Simulation summary

With r²SCAN, we obtain for AcPaNi2Si2 (space group P-3m1) a bare conduction-electron plasma energy Ep of 1.78 eV, a lowest plasmon energy of 14.28 eV, a solar absorptance of an opaque sample of 48 %, a visible transmittance T_vis at a film thickness of 10 nm of 25 %, a spectral width of the hyperbolic regime of 0.00 eV and an average interband ε₂ between 800 and 2500 nm of 31.
Calculations on AlGaSc (space group P6_3/mmc, hexagonal) with r²SCAN yield a K0 of 91 GPa.